First-principles data

Compound & Case & Method & Remark & Result \\
\hline
thermal ALD of Ir on Ir(111) from Ir(Me-amd)(CO)2, then O2, then NH3 & doses: 10 Pa for 2 s then 100 Pa for 10 s then 100 Pa for 10 s, with 5 s purges, Me-amd: N,N'-dimethylacetamidinate & a mean-field microkinetic model on rev-vdW-DF2 (worse than guessing on published processes) & this model missed its lab check; the model has no sink for the precursor's carbon, so any that stays limits growth; by-products leave only because the model's crowding weakens their binding; self-limited growth, with solid C favoured & net Ir growth per cycle at 200 °C 3.1 atoms/nm² \\
thermal ALD of IrSi on Si-terminated IrSi(011) (axes b < a < c) from Ir(EtCp)(cod), then SiH2I2 & doses: 10 Pa for 2 s then 100 Pa for 10 s, with 5 s purges, cod: 1,5-cyclooctadiene & a mean-field microkinetic model on rev-vdW-DF2 (worse than guessing on published processes) & this model missed its lab check; growth from the precursor alone may be false; the model has no sink for the precursor's carbon, so any that stays limits growth; some by-products' volatility is assumed; no growth of IrSi, with solid C favoured; that may be false, as this functional puts deposition too far uphill & net Ir growth per cycle at 300 °C 0.00 atoms/nm²; net Si growth per cycle at 300 °C 0.00 atoms/nm²; net Ir growth per cycle at 400 °C 0.00 atoms/nm²; net Si growth per cycle at 400 °C 0.00 atoms/nm² \\